Simulation summary

| formula | symmetry | system | theory | result |
|---|---|---|---|---|
| LaPb2NbO6 | Amm2 | -1.5% biaxial strain in the (001) plane | PBE | lattice parameter a 7.925 Å; unit-cell edge length b 6.476 Å; unit cell dimension c 7.211 Å; mass density 6.660 g cm⁻³; average nearest-neighbor distance ⟨dNN⟩ 2.083 Å; shortest O–X distance (X in the first shell) 1.826 Å |
| Hf2SrBaO6 | Fm-3m, #225 | +0.5% biaxial strain in the (111) plane | PBE | lattice parameter a 8.389 Å; mass density 7.627 g cm⁻³; average nearest-neighbor distance ⟨dNN⟩ 2.269 Å; shortest Hf–X distance (X in the first shell) 2.097 Å; distance from hafnium to the furthest atom in its first coordination sphere 2.097 Å; strain perpendicular to the (111) plane -0.372 % |